With GLLB-SC, we obtain for SnGeSSe [P2_1/m, no. 11] a mean electron effective mass of 0.23 m_e. With PBE+D3(BJ), we obtain for a neutral Si-site vacancy (V_Si) (site 2 of 2) in Si3GeO8 [C2, no. 5] (supercell size: 48 atoms) a net spin moment of the cell of 4 μB and a largest spin moment on one atom of 0.906 μB. With PBE+D3, we obtain for a Cd substitutional on Hg (Cd_Hg) (1-fold site) in Hg2Ga2Se3Te [P3m1, no. 156] (12.5% Cd-doped) a density of states within about 0.4 eV of the Fermi level of 0.432 states/eV per atom. Calculations on ScInN2 [R-3m] with DFT-PBE yield an elastic constant C13 of 90.71 GPa, an elastic constant C33 of 341.6 GPa, an elastic constant C44 of 77.23 GPa, a Poisson's ratio (Hill average) of 0.265, a longitudinal speed of sound in a polycrystal of 7.047 km/s and a transverse speed of sound in a polycrystal of 3.986 km/s.